First-principles data

compound, space group, system, theory, remark, E_f [eV]
As4AuPt3Sr2, No. 115, "Sr_Au^0 defect, 40-atom simulation cell, with respect to the elemental phases", PET-OMAD-S (machine-learned potential), -, -0.1
AlIn2N4Sc, No. 156, "Sc_In^0 defect (site 1 of 2), 32-atom simulation cell, with respect to the elemental phases", PBEsol, -, -3.5
HfSc2TiZr4, No. 123, "Va_Zr^0 defect, 32-atom simulation cell, with respect to the elemental phases", PBEsol, -, 2.0
PRbS3, No. 71, "Va_P^0 defect, 40-atom simulation cell, with respect to the elemental phases", PBEsol, -, 2.0
Ca2NI, P63/mmc, "neutral Ca vacancy, 32-atom cell, from the pure elements", LDA, doubtful: it includes the strain energy of another functional's geometry, 5.8
Au4GeP10, R3m, "neutral Au vacancy (4-fold site), 30-atom cell, from the pure elements", SevenNet-l3i5 (machine-learned potential), -, 0.6
Mo3S2Te6W, No. 8, "Va_Te^0 defect (site 1 of 6), 24-atom simulation cell, with respect to the elemental phases", SCAN+rVV10, doubtful: it includes the strain energy of another functional's geometry, 2.5
ordered GeS0.25Te0.75, No. 8, "Va_S^0 defect (site 1 of 2), 32-atom simulation cell, with respect to the elemental phases", MACE-MPA-0 (machine-learned potential), -, 1.6
U2W, I4/mmm, "neutral U-on-W antisite, 27-atom cell, W-rich", PET-OMat-S (machine-learned potential), -, 0.0
ordered ZnSe0.25Te0.75, No. 215, "Te_i^0 defect, 32-atom simulation cell, with respect to the elemental phases", HSE06, doubtful: it includes the strain energy of another functional's geometry, 2.5
CaNbPd6, No. 123, "Va_Ca^0 defect, 32-atom simulation cell, with respect to the elemental phases", PET-MAD-S 1.6 (machine-learned potential), -, 3.0
AsGeRu2Sr, No. 107, "Va_Sr^0 defect, 25-atom simulation cell, with respect to the elemental phases", HSE06, doubtful: it includes the strain energy of another functional's geometry, 4.0
AgF6RbSi, No. 149, "F_i^0 defect, 27-atom simulation cell, with respect to the elemental phases", HSE06, doubtful: it includes the strain energy of another functional's geometry, -0.7
ZrTiCu2Si4, P4mm, "neutral Zr vacancy, 32-atom cell, from the pure elements", MS0, doubtful: it includes the strain energy of another functional's geometry, 4.6
Mg2GeSi2O8, C2/m, "neutral Ge-on-Si antisite, 26-atom cell, from the pure elements", r2SCAN, -, 3.4
Fe6CoSi, P4/mmm, "neutral Co vacancy, 32-atom cell, from the pure elements", r2SCAN+rVV10, doubtful: it includes the strain energy of another functional's geometry, 2.6
AgCa2In, No. 225, "Ag_In^0 defect, 32-atom simulation cell, with respect to the elemental phases", HSE06, doubtful: it includes the strain energy of another functional's geometry, 0.3
GeIrMgRu, No. 216, "Ir_Ru^0 defect, 32-atom simulation cell, with respect to the elemental phases", r2SCAN, -, -0.5
HLi3O4Te, No. 11, "Va_O^0 defect (next to 1 H), 36-atom simulation cell, with respect to the elemental phases", mBEEF, doubtful: it includes the strain energy of another functional's geometry, 4.2
FeAlF6, P-31c, "neutral Fe vacancy, 48-atom cell, from the pure elements", r2SCAN, -, 13.5
B2FeTa2, No. 127, "Va_B^0 defect, 30-atom simulation cell, with respect to the elemental phases", r2SCAN, doubtful: it includes the strain energy of another functional's geometry, 3.0
InGa6AlSb8, P1, "neutral Sb vacancy (site 3 of 8), 32-atom cell, from the pure elements", r2SCAN, -, 3.1
B2CNp, No. 166, "B_C^0 defect, 24-atom simulation cell, with respect to the elemental phases", LDA, doubtful: it includes the strain energy of another functional's geometry, 0.8
GaAl7P7As, Cm, "neutral H interstitial, 32-atom cell, from the pure elements", PET-OMAD-S+D3(BJ) (machine-learned potential), -, 1.0
BaGe3Mg4, No. 123, "Mg_Ge^0 defect (8-fold site), 32-atom simulation cell, with respect to the elemental phases", PET-MAD-S 1.6 (machine-learned potential), -, 2.7
PPb3Zr5, No. 193, "Va_P^0 defect, 36-atom simulation cell, with respect to the elemental phases", r2SCAN+rVV10, -, 2.6
TaVMn, Imma, "neutral V-on-Ta antisite, 36-atom cell, from the pure elements", SevenNet-l3i5 (machine-learned potential), -, 0.6
Rh2InP, Pmmn, "neutral Rh-on-In antisite, 32-atom cell, from the pure elements", r2SCAN, -, 2.4
TeSe2, -, "neutral Te vacancy in a sheet, 36-atom cell, Se-rich", r2SCAN, doubtful, 3.0
CaIr2Nb2, No. 139, "Va_Nb^0 defect, 25-atom simulation cell, with respect to the elemental phases", r2SCAN, -, 2.5
GaN8ScY6, No. 10, "Va_Y^0 defect (site 3 of 4), 32-atom simulation cell, with respect to the elemental phases", r2SCAN, -, 9.3
Ag2Cu, No. 164, "Ag_Cu^0 defect (12-fold site), 36-atom supercell, Cu-rich conditions", r2SCAN+SOC, doubtful: it includes the strain energy of another functional's geometry, -0.2